Calculated properties

According to optB88-vdW, rhombohedral B$_2$KO$_6$Sb (R-3) has a mean electron mass of 0.93 electron masses.